Computed values

orthorhombic Cs1 Hg1 S1 Sb1 Se2 (Cmc2$_1$) by PET-OMat-S (machine-learned potential) -> ΔH$_f$ -0.51 eV/atom
TaWSi4 (Cmmm) by GGA-PBEsol -> ΔH$_f$ -0.47 eV/atom
monoclinic Ge1 Si1 Ti2 (C2/m) by r²SCAN -> ΔH$_f$ -0.50 eV/atom
orthorhombic Co4 Ge2 Hf1 Si2 Zr1 (Amm2) by r²SCAN (remark: doubtful: it includes the strain energy of another functional's geometry) -> ΔH$_f$ -0.57 eV/atom
zinc-blende indium nitride by PBE+D3 (remark: doubtful: it includes the strain energy of another functional's geometry) -> ΔH$_f$ 0.04 eV/atom [measured: InN (P63mc): formation enthalpy -4.2 kcal/mol (298 K)]
rhombohedral Li2 Sc2 Se1 Te3 (R3m) by GGA-PBEsol -> ΔH$_f$ -0.99 eV/atom
Nb1 S8 Ta1 W2, two-dimensional structure by PET-OMAD-S (machine-learned potential) -> ΔH$_f$ -1.02 eV/atom
rhombohedral Cd1 Cs2 O6 S1 Se1 (R3m) by rSCAN (remark: doubtful: it includes the strain energy of another functional's geometry) -> ΔH$_f$ -1.50 eV/atom
rhombohedral Bi2 Mn1 Se2 Te2 (R$\bar{3}$m), two-dimensional structure, 1L by GGA-PBE (remark: doubtful: it includes the strain energy of another functional's geometry) -> ΔH$_f$ -0.25 eV/atom
Ga3Nb3N8 (Pm) by LDA (remark: doubtful: it includes the strain energy of another functional's geometry) -> ΔH$_f$ -0.81 eV/atom
cubic vacancy-ordered double perovskite rubidium hexaiodostannate by PET-OMAD-S (machine-learned potential) -> ΔH$_f$ -1.02 eV/atom
1T-TaS2 (P-3m1), sheet, 1 layer by PBE+D3(BJ) -> ΔH$_f$ -1.06 eV/atom